Simulation summary

H-terminated Si(111) (apart from the reaction site), band of the Ge-Cl stretch of Cl bonded to Ge (one mode per cell) at the reacting site before the step Cl* + H* → HCl(g) (at two neighbouring top atoms (Ge-Cl and Ge-H)), cell area 1.2 nm² by rev-vdW-DF2 -> average length of the stretching bonds 2.220 Å
TiAl<sub>3</sub> [I4/mmm], S interstitial defect, S at its preferred site, with 2 Ti and 4 Al in its coordination shell by r2SCAN -> S LVM energy (lowest of 3 modes, fixed host) 30 meV, energy quantum of the second-highest of the three localised sulfur vibrations with the host held fixed 47 meV, vibrational quantum hν of S in a rigid host (stiffest of three modes) 63 meV
a single Cl adatom on Mo(100) by PBEsol (remark: not checked against measurements) -> ΔE<sub>ads</sub> from the free atom (negative = exothermic) -4.871 eV
loss of the acetylacetonate ligand from Ir(acac)(CO)<sub>2</sub>* to give Ir(CO)<sub>2</sub>* + acac* on Ir(111) bearing 5.0 preadsorbed O per nm², 1.61 nm² cell, acac: acetylacetonate by r2SCAN+rVV10//rev-vdW-DF2 (remark: the same calculation in rev-vdW-DF2 missed its lab check on clean surfaces' barriers; only an estimate, as no saddle converged) -> activation barrier relative to the adsorbed reactant 1.06 eV, transition-state energy referenced to the vapour-phase reactant -2.06 eV, change in transition-state energy from the clean surface, with both energies relative to the gas 0.34 eV
amorphous In-Ga-Zn oxide (In:Ga:Zn = 1:4:1), Ga atom (bonded to 4 O; 3.33 Å from the defect) at an O vacancy holding two H (charge +2; as one H on metal and a hydroxyl; the missing O was bonded to 1 In, 1 Ga and 2 Zn; nearest metals Zn at 1.9 Å, Zn at 2.0 Å, Ga at 2.2 Å, In at 2.4 Å and Ga at 3.5 Å) by LAK on r2SCAN geometries (remark: such values missed their lab check; a learned potential made the glass; the structure isn't a minimum in HSE06) -> quadrupole interaction constant C_Q of the ⁷¹Ga nucleus -4.8 MHz
TiN [Fm-3m], ordered P-for-N substitution (1 per 8 N sites), neutral Ti8N7P cell of symmetry Fm-3m, in tension along [100], other stresses relaxed by r2SCAN -> energy relative to the unstrained structure at 15% tensile strain 201.5 meV atom⁻¹, energy relative to the unstrained structure at 17.5% tensile strain 247.5 meV atom⁻¹, energy relative to the unstrained structure at 20% tensile strain 292.7 meV atom⁻¹
•Si≡(Ge,O,Si) dangling bond near the interface of the HfO<sub>2</sub>/SiO<sub>2</sub>/Si<sub>0.5</sub>Ge<sub>0.5</sub>(001) stack with the Si<sub>0.5</sub>Ge<sub>0.5</sub> strained to Si, 0.7 Å into the Si0.5Ge0.5 from interface 1, the upper (001) face of Si0.5Ge0.5 against SiO2, total charge +1, reaction: Si-H + H on an anion → bare Si + H2 by r2SCAN + harmonic transition-state theory (remark: one path at one site in one model; only H's modes are counted, with one too many at the saddle; no tunnelling; the same calculation in HSE06 missed its lab check) -> deuterium kinetic isotope effect (k<sub>H</sub>/k<sub>D</sub>) on the forward rate constant at 125 °C 1.8, deuterium kinetic isotope effect (k<sub>H</sub>/k<sub>D</sub>) on the forward rate constant at 400 °C 1.3, KIE (k<sub>H</sub>/k<sub>D</sub>) of the reverse reaction at 125 °C 1.1, KIE (k<sub>H</sub>/k<sub>D</sub>) of the reverse reaction at 400 °C 1.2
fcc Cu symmetric tilt Σ5 (310)/[001] GB with Ca solute, solute swapped for a Cu atom 1.6 Å from the plane of the boundary, one per 0.81 nm² of boundary area by r2SCAN (remark: this method missed its lab check) -> segregation energy ΔE<sub>seg</sub> from a bulk Cu substitutional site (negative if bound) -1.22 eV
a-Ta<sub>2</sub>O<sub>5</sub> (4.7 OH/nm²), surface O atom (bonded to H and Ta, and to Ta of the adsorbate; level with the adsorbate-free surface's top heavy atom) beside the adsorbed product of the step O-H* + Ta(NMe2)5 → O-Ta(NMe2)4* + HNMe2, adsorbate coverage of 0.79 per nm² by PBEsol ΔSCF on r2SCAN+rVV10 geometries (remark: its lab check passed, but had no case like this; one small patch, and a learned potential made the glass; the surface is metastable, as it has a lower form; the product may have lower forms) -> O 1s core ionization energy (relative to the vacuum level of the surface with no adsorbate, calibrated using one experimental peak) 536.59 eV, O 1s chemical shift referenced to the substrate's own O 1s line 1.25 eV
W [Im-3m], randomly distributed Cr_W substitutional defects, 6.0 defects per 100 lattice sites by PBEsol -> density of states at the Fermi level 0.48 states/(eV atom)
amorphous In-Ga-Zn-O (In:Ga:Zn = 1:1:2), nearest metal to an H on metal at interstitial H (charge -1) by LAK ΔSCF on r2SCAN geometries (remark: not checked against measurements; a learned potential made the glass; without the cell's charged background, about 0.2 eV higher per unit of positive charge; some sites include a lasting rearrangement of the glass; most sites probably have a lower form) -> ΔE<sub>B</sub>(Ga 2p) relative to the Ga average in the defect-free film (mean of 9 sites where the atom is Ga) -0.11 eV, Ga 2p XPS binding-energy shift from the element's average in the defect-free film (lowest of 9 sites occupied by Ga) -0.36 eV, highest Ga 2p core-level shift among 9 Ga sites, relative to the mean Ga 2p binding energy of the defect-free film 0.18 eV, Ga 2p core-level binding energy shift relative to the Ga average in the defect-free film, averaged over the 4 sites bonded to 3 O and 1 H -0.16 eV, Ga 2p core-level binding energy shift relative to the Ga average in the defect-free film, averaged over the 4 sites bonded to 4 O and 1 H -0.09 eV, ΔE<sub>B</sub>(Zn 2p) relative to the Zn average in the defect-free film (mean of 22 sites where the atom is Zn) -0.08 eV
monoclinic ZrO<sub>2</sub>, N incorporated on the O sublattice neighboring Ge incorporated on the Zr sublattice, charge 0, spin 1/2, on the O site with 3 Zr at a mean 2.09 Å, about C1 symmetry, nucleus: Zr with 6 O at 2.05 to 2.31 Å and 1 N at 2.25 Å, 2.25 Å from the atom with the most spin by DD-PBE0 on HSE06 geometries (remark: this charge is never the stable one) -> C<sub>Q</sub>(⁹¹Zr) -28.2 MHz, ∫(ρ↑ − ρ↓) dV over the atom's Voronoi cell -0.009 electrons